Computed values

Calculations on the (311) surface of Pt-Ag compound PtAg$_3$ (Pm-3m) (4.8 Å thick film) with optB88-vdW (remark: doubtful: it includes the strain energy of another functional's geometry) yield a surface energy γ of 1.39 J/m^2.

With vdW-DF, we obtain for the (110) surface of Cr-Mn-Al compound CrMnAl$_2$ (P4mm) (6.1 Å thick film) (remark: doubtful: it includes the strain energy of another functional's geometry) a surface energy γ of 1.61 J/m^2.